Simulation summary

crystal & system & theory & remark & minimum bond distance r$_{min}$(Pt–Pt) [Å] & longest Pt-Pt bond distance [Å] & interatomic distance of the Pt-C bond (substrate to adsorbate) [Å] \\
\hline
adsorbate-free Pt(111) & surface Pt atom (bonded to 9 Pt, and to C of the adsorbate; 0.2 Å above the adsorbate-free surface's top heavy atom) beside the adsorbed product of the step ZnEt2 → ZnEt* + Et*, surface coverage 0.94 nm⁻² & r²SCAN+rVV10 & the program warned about the relaxation's electronic state; the product may have lower forms & 2.78 & 2.93 & 2.07 \\